| compound | symmetry | case | functional | remark | result |
|---|---|---|---|---|---|
| HfOF₂ in the amorphous phase | - | reaction Hf* + 4 F* + Ga(NMe2)3(g) → Hf vacancy + HfF3(NMe2)(g) + GaF(NMe2)2(g) at a top Hf atom (originally bonded to 6 F), surface area of 1.39 nm² per cell | RPBE//r2SCAN+rVV10 | r2SCAN+rVV10 missed its lab check on which materials etch; one site of one small amorphous model | net reaction energy per atom removed 1.03 eV |
| monoclinic HfO₂ | - | Asᵢ defect, in the q = +3 charge state | r²SCAN | - | on-site IFC of As (softest axis) 26.6 eV/Å²; intermediate principal on-site spring constant k_mid of arsenic 33.4 eV/Å²; maximum principal value of the onsite force-constant tensor Φii of the arsenic atom 45.4 eV/Å² |
| ferroelectric Pca21-phase HfO₂ with uncompensated V_O (3.12% of O sites) | - | (001) film, +2% biaxial, Hf₃₂O₆₂ cell, uniform switching via Pbcm (O across cation planes) | PBEsol | the same calculation in r2SCAN+rVV10 missed its lab check; real films switch at far lower fields | theoretical intrinsic coercivity from the steepest slope of the polarization-reversal path, forward 14.9 MV/cm; intrinsic coercive field from the maximum slope of the switching path, backward 15.0 MV/cm |
| MeOH adsorbed on 4H-SiC(000-1), with one H on each top C atom | - | 1.02 intact molecules per nm² | ωB97M-V//r2SCAN+rVV10 | not checked against measurements | E_ads (negative for stable adsorption) -0.26 eV |
| grain boundary diffusion of Pd along the Σ5 (210)[001] symmetric tilt grain boundary in fcc Rh | - | - | RPBE | the same calculation in r2SCAN missed its lab check | segregation energy relative to the most stable site in bulk Rh (negative = favourable) -0.40 eV |
| hydroxylated (101) face of α-cristobalite SiO₂ with 4.9 OH nm⁻² present as single silanols | - | band of the Si-O stretch of OH bonded to Si (mixed with the bend of OH bonded to Si; motion of the slab's own bonds; the lower in wavenumber of 2 such; 2 modes per cell) at the reacting site before the step O-MoCl4* + BEt3 → O-MoEtCl3* + BEt2Cl (earlier: MoCl5 binds at O-H and loses Cl as HCl), in-plane cell area of 1.6 nm² | rev-vdW-DF2 | - | ⟨d⟩ of the stretching bonds 1.640 Å |
| OH-covered bixbyite In₂O₃(111), bridging OH site density 3.4 per nm² | - | reaction O-H* + Si2Cl6 → O-Si(SiCl3)Cl2* + HCl (first ligand exchange; SiCl3 = trichlorosilyl), A = 1.78 nm² per surface cell | rev-vdW-DF2//r2SCAN+rVV10 | r2SCAN+rVV10 missed its lab check on barriers; a more strongly bound state lies off this path; other bonds change too | barrier height referenced to the adsorbed state 0.50 eV |
| surface reaction CH₃OH(ads) → CH₃(ads) + OH(ads) on C₂H₅-covered Ru(101̄5) (5.9 C₂H₅ per nm²) | - | in-plane cell area 1.35 nm² | optB88-vdW//rev-vdW-DF2 | the same calculation in rev-vdW-DF2 missed its lab check on clean surfaces' barriers; the layer rearranges into a higher form than its reference, and a lower one may exist; the layer rearranges into a lower form than its reference; the layer has a lower arrangement that the search missed; the search may have missed a lower arrangement of the layer | reverse barrier referenced to the products adsorbed separately 2.00 eV |
| amorphous silicon nitride with excess silicon and 13 at.% incorporated H (SiN:H, simulated as Si₅₂N₅₆H₁₆) | - | one He atom, guest stationary in the most stable position of one cell, its centre 2.52 Å from the nearest atom of the empty glass, nearest guest–host pair He–H at 2.56 Å | r2SCAN+rVV10 | the glass is a bond-switching model | Bader topological charge of He -0.02 e; largest atomic displacement u_max (glass atoms only) 0.04 Å; E_strain (glass) 0.00 eV |
| a single Rh adatom on Au(111) | - | - | r2SCAN+rVV10 | this method missed its lab check on barriers; functionals disagree on its spin | adatom migration barrier for hopping in the most favorable direction 0.106 eV |
| Ge | Fd3̄m | ordered alloy formed by replacing 1 out of every 16 Ge atoms with Sn, cell formula Ge₁₅Sn, SG R3m, charge 0, tensile axis [111], other σij = 0 | r²SCAN | - | d_min(Ge–Ge) at peak stress (neighbor pairs of the unstrained lattice) 2.49 Å; largest separation of initially neighboring germanium atoms at the highest stress reached 2.97 Å; minimum Ge–Sn distance at maximum stress among atoms that are neighbors in the unstrained crystal 2.66 Å; length of the longest original Ge–Sn bond at the stress maximum 2.89 Å |
| Mn_6/ZnO(101̄0) (wurtzite, bare surface) | - | lowest-energy structure found, unreacted with the surface | PBEsol | the same calculation in r2SCAN+rVV10 missed its lab check; a larger cell may hold a lower, longer shape; rests on an intact structure that is metastable against reacting with the surface | E_frag (4 + 2 atoms, fragments adsorbed) 0.15 eV; E_frag (3 + 3 atoms, fragments adsorbed) 1.09 eV |
| Mo | Im3̄m | cleavage fracture on a (100) plane decorated with Ga_Mo substitutional defects, gallium sheet concentration 2.52/nm², equivalent to 1 in every 4 primitive planar cells, neutral supercell, split at an interlayer distance of 1.58 Å | RPBE on rescaled r2SCAN geometries | the same calculation in r2SCAN missed its lab check; may be of another magnetic state | E_seg per Ga atom (bulk → relaxed cleavage surface, negative values weaken cohesion) -1.77 eV; relative change in relaxed work of separation with respect to the pure crystal -11.8 % |
| ferroelectric Pca2_1 Hf₀.₅Zr₀.₅O₂(001) film sandwiched between Ti-terminated TiN(111) electrodes under short-circuit conditions | - | 8 cation planes thick, ordered alloy, rock-salt TiN strained to fit the film, abrupt single-domain model, polarization counted from cubic fluorite, with La in place of all the outermost cations and 1/2 O removed for each outermost cation at its top interface, polarized away from the top interface, at the interface that the polarization points away from | r2SCAN+rVV10 | not checked against measurements; the film became distorted at an interface; the film reconstructed here | out-of-plane separation Δz between the film's outermost cations and the electrode's terminating plane 3.13 Å; buckling of the first electrode layer 0.15 Å; total Bader charge in the interface-side half of the electrode slab 2.94 e/nm²; average net Bader charge of the outermost O in the film -1.43 e; maximum protrusion of film oxygen beyond the film's outermost cations 1.93 Å |
| interstitial O near the interface of Si2N2O on Si(001) | - | 0.6 Å into the Si from interface 2, bonded to 2 Si at charge 0, bonded to 2 Si at charge -2, Fermi level at the VBM of Si, against O2 molecules | r²SCAN | one site in one model; its rebonding leaves an atom further out short of a bond; the defect moves or rebonds away from this site; not checked against measurements | defect formation energy E_f for q = -2 -0.53 eV |
| amorphous indium-zinc oxide (2:1 In:Zn) | - | metal with a share of the trapped electrons at interstitial H (charge -1; with two electrons trapped on metals) | r2SCAN ΔSCF | not checked against measurements; a learned potential made the glass; most sites may ionize in a larger cell; some sites aren't minima in HSE06; most sites include a lasting rearrangement of the glass; most sites are probably less stable than at charge +1 | 1σ spread of the In 3d core-level binding-energy shift over 49 sites where that atom is In 0.28 eV |
| hafnon (HfSiO₄) | - | Asᵢ defect | r2SCAN with HSE06 band edges | a lower state may be missing; the host's gap may be too narrow | transition level ε(1+/1-) measured from the VBM 4.10 eV; transition level ε(1+/1-) measured down from the CBM 3.14 eV; transition level ε(1-/3-) measured from the VBM 5.07 eV; transition level ε(1-/3-) measured down from the CBM 2.18 eV |
| periclase (MgO) | - | Hf(Mg) defect, charge 0, spin 1, about C2h symmetry, nucleus: Mg with 6 O at 2.10 to 2.18 Å, 2.95 Å from the atom with the most spin, mean of 2 alike | PBEsol on HSE06 geometries | another electronic state than HSE06's; not a gapped ground state in this method | ²⁵Mg quadrupolar coupling constant CQ -3.01 MHz; local spin population from Voronoi analysis 0.038 electrons |
| O interstitial close to the Si(111)/SiO₂ interface | - | 0.7 Å into Si from interface 2, 2 Si bonds at q = 0, 2 Si bonds at q = -2 | HSE06 | one site in one model; the defect moves or rebonds away from this site | total spin magnetic moment (q = 0) 0.00 μ_B; shortest bond length of the O atom, to Si, charge state 0 1.611 Å; IAO atomic charge of O for the defect in charge state 0 -0.90 e |
| interstitial hydrogen near the interface between amorphous Al₂O₃ and the underlying amorphous SiO₂ | - | 4.7 Å inside a-SiO₂ from interface 1, coordinated by 1 O (q = +1) or 1 Si (q = -1) | HISS | one site in one model; a metastable level in HSE06; the H stays a proton, with its electrons on the stack's own atoms; not converged with the cell's size; the same calculation in HSE06 missed its lab check | (0/-1) charge transition level above the VBM of amorphous Al₂O₃ 4.18 eV |
| the aqueous cleavage of the Si-C bond of Si(OH)3-CH3 (a cluster model of a low-k organosilicate) by OH⁻ | - | 1 further explicit water, etchant at 1 mol/L, associative path | B3LYP-D4/C-PCM | this method missed its lab check; B3LYP-D4 and ωB97M-V disagree, so the saddle may be misplaced; with so few waters the barrier may be far off | free-energy increase ΔG at 25 °C between the two states identified by ωB97M-V as setting the barrier 149.2 kJ mol⁻¹ |
| amorphous InGaZnO₄ with a low mass density of 4.75 g cm⁻³ | - | Zn atom (neighbours O at 1.93, 1.93 and 2.00 Å; H at 1.75 Å; nearest metal Ga at 2.85 Å; 1.75 Å from the defect) at an O vacancy holding one H (charge 0; as H on metal; the missing O was bonded to 3 In; nearest metals In at 1.8 Å, In at 2.0 Å, In at 2.2 Å, Zn at 3.1 Å and Zn at 3.3 Å) | r²SCAN | not checked against measurements; a learned potential made the glass; it may ionize in a larger cell; the isotropic part lacks core polarization; this form is never the stable one in HSE06 | zinc-67 isotropic hyperfine constant 59.4 MHz; zinc-67 principal hyperfine parameter A of smallest magnitude 54.8 MHz; ⁶⁷Zn hyperfine principal value (intermediate in magnitude) 55.0 MHz; largest-magnitude principal component of the zinc-67 hyperfine interaction 68.3 MHz |
| the reaction Al(iPr-amd)(C2H5)2* → Al(C2H5)2* + iPr-amd* on Al/Cu-terminated θ-CuAl2(101) | - | iPr-amd: N,N'-diisopropylacetamidinate | harmonic transition-state theory on rev-vdW-DF2 | this method missed its lab check on barriers | log10 of the forward rate coefficient in s⁻¹ at 200 °C 11.7; log10 of the forward rate coefficient in s⁻¹ at 300 °C 12.0; log10 of the forward rate coefficient in s⁻¹ at 400 °C 12.1; log10 of the backward rate constant in site⁻¹ s⁻¹ at 300 °C and unit coverages 9.0; log10 of the reactive sticking coefficient at 300 °C -0.2 |
| solid V(C8H7F3NO2)3 (C8H7F3NO2 has SMILES Cc1nc(C=C([O-])C(F)(F)F)oc1C) | - | molecular solid, P21/c, 4 f.u. per primitive cell | rev-vdW-DF2 | this method missed its lab check on differences between like compounds; this functional's sublimation energies depend on the pseudopotentials | magnitude of the static lattice energy (vibrations neglected) 169.0 kJ mol⁻¹; enthalpy of sublimation at 298 K, estimated as the static sublimation energy minus 2RT 164.1 kJ mol⁻¹; energy required to separate the crystal into isolated molecules frozen at their crystal geometry 177.9 kJ mol⁻¹; monomer relaxation energy E(optimized) − E(crystal geometry) -8.9 kJ mol⁻¹ |
| HfF₄(100) facet | - | ligand transfer F* + In(CH3)3 → CH3* + InF(CH3)2, which hands CH3 to a top Hf atom (originally bonded to 6 F), surface area of 1.52 nm² per cell | r2SCAN+rVV10 | this method missed its lab check on barriers | E(TS) − E(adsorbed state) 0.06 eV; relative energy of the transition state, with the separated reactants as zero -1.10 eV; reverse activation energy from the adsorbed products 0.08 eV |
| COH(ads) → CO(ads) + H(ads) on clean Si-terminated ZrSi₂(021), axes c < a < b | - | - | rev-vdW-DF2 | not checked against measurements | ΔEr (each adsorbed species calculated separately) -0.85 eV |
| amorphous multicomponent oxide with In, Ga and Zn cations in a mole ratio of 4:1:1 | - | In atom (bonded to 6 O; 2.89 Å from the defect) at interstitial H (charge -1; as H on metal; nearest metals In at 1.9 Å, In at 2.0 Å, In at 2.7 Å, In at 2.9 Å and In at 3.5 Å) | r²SCAN | not checked against measurements; a learned potential made the glass; usually not the lowest form at this charge; without the cell's charged background, about 0.2 eV higher per unit of positive charge; with the core hole its sign may differ | initial-state contribution to the In 1s binding energy shift from the average over In atoms in the defect-free film -0.14 eV; In 1s BE shift (initial state only, same atom, defective minus pristine) 0.12 eV |
| formation of [Pb(C₂H₇NO)₂(H₂O)]²⁺ from [Pb(C₂H₇NO)(H₂O)₄]²⁺ and C₂H₇NO with release of 3 H₂O in aqueous solution | - | ligand, in any protonation state: ethanolamine | ωB97M-V/SMD//B3LYP-D4 with no outer waters | this method missed its lab check; the method's mean absolute error on like measurements is 9.3 log units | binding constant expressed as log10 K at 25 °C 5.1; ΔrG° at 25 °C -29.4 kJ mol⁻¹ |
| β-Si3N4(0001) with 6.0 NH2 and 6.0 NH per nm² | - | band of the C-C stretch of CH2 bonded to C and Si (mixed with the rock of CH3 bonded to C; the higher in wavenumber of 2 such; one mode per cell) at the reacting site after the step N-H* + Si(nPr)Cl3 → N-Si(nPr)Cl2* + HCl, 1.5 nm² cell | rev-vdW-DF2 | not checked against measurements; the product may have lower forms | absolute IR intensity A per cell (E-field perpendicular to the surface) 0.0 km/mol |
| OH-terminated m-ZrO₂(001) (7.5 bridging OH nm⁻²) | - | C atom (in C5H7O2; bonded to H and 2 C) of reacted acetylacetone (enol) (split into C5H7O2 (on Zr) and H (on O)), coverage 0.93 × 10¹⁴ cm⁻² | HSE06 ΔSCF on r2SCAN+rVV10 geometries | its lab check passed, but had no case like this; other products may be lower | C 1s BE (vs. E_vac of the adsorbate-free surface, one-point calibration to experiment) 288.98 eV |
| ligand exchange Al(N(CH₃)₂)3 + Si₂H₆ → AlH(N(CH₃)₂)2 + CH₃N(CH₃)SiH₂SiH₃ in the gas phase | - | - | transition-state theory with Eckart tunneling on r2SCAN-D4//ωB97X-D3(BJ) | not checked against measurements | log10 of the bimolecular rate constant in cm³/(molecule·s) at 100 °C (high-pressure limit) -17.5; log10 of the bimolecular rate constant in cm³/(molecule·s) at 200 °C (high-pressure limit) -17.0; log10 of the bimolecular rate constant in cm³/(molecule·s) at 300 °C (high-pressure limit) -16.6; log10 of the bimolecular rate constant in cm³/(molecule·s) at 400 °C (high-pressure limit) -16.3 |
| Al₂Sc | Fd3̄m | free-standing wire, 0.8 nm across and running along [110],, 15 atoms/cell, cell formula Al₁₀Sc₅ | PBEsol on rescaled r2SCAN geometries | this method missed its lab check on elements' work functions | Φ 3.68 eV |